First-principles data

wurtzite GaN, N-site vacancy neighboring O replacing N, charge +1, spin 1/2, about Cs symmetry, nucleus: N with 4 Ga at 1.94 Å, 4.83 Å from the atom with the most spin, mean of 2 alike by HSE -> isotropic ¹⁴N hyperfine coupling a 16.4 MHz, axial ¹⁴N hyperfine coupling b (A∥ = a + 2b) 1.89 MHz, quadrupole coupling eQVzz/h of ¹⁴N 0.36 MHz, field-gradient asymmetry η 0.40, net spin on the atom (in its Voronoi cell) 0.041 electrons, net s spin on the atom (in its PAW sphere) 0.006 electrons
h-BN in P63/mmc, Si on B's site next to a vacancy of B, at the measured lattice, charge -3, spin 1/2, about C1 symmetry, nucleus: N with 2 B at 1.44 to 1.57 Å and 1 Si at 1.69 Å, part of the defect, 1.69 Å from the atom with the most spin by HSE -> isotropic ¹⁴N hyperfine coupling a 24.8 MHz, axial ¹⁴N hyperfine coupling b (A∥ = a + 2b) 4.30 MHz, quadrupole coupling eQVzz/h of ¹⁴N -3.32 MHz, field-gradient asymmetry η 0.43, net spin on the atom (in its Voronoi cell) 0.075 electrons, net s spin on the atom (in its PAW sphere) 0.009 electrons
wurtzite AlN in P63mc, C on N's site next to Ca on Al's site, charge -1, spin 1/2, about C3v symmetry, nucleus: N with 3 Al at 1.82 to 1.84 Å and 1 Ca at 2.19 Å, 3.59 Å from the atom with the most spin, mean of 3 alike by HSE -> isotropic ¹⁴N hyperfine coupling a 0.45 MHz, axial ¹⁴N hyperfine coupling b (A∥ = a + 2b) 0.31 MHz, quadrupole coupling eQVzz/h of ¹⁴N -1.19 MHz, field-gradient asymmetry η 0.10, net spin on the atom (in its Voronoi cell) 0.004 electrons, net p spin on the atom (in its PAW sphere) 0.002 electrons
Si2N2O in Cmc21, Al on Si's site next to Al on Si's site, charge -1, spin 1/2, about C1 symmetry, nucleus: N with 1 Si at 1.73 Å and 2 Al at 1.87 to 1.88 Å, with the most spin by DD-PBE0 on HSE06 geometries -> isotropic ¹⁴N hyperfine coupling a 24.1 MHz, axial ¹⁴N hyperfine coupling b (A∥ = a + 2b) 39.2 MHz, quadrupole coupling eQVzz/h of ¹⁴N 5.75 MHz, net spin on the atom (in its Voronoi cell) 0.862 electrons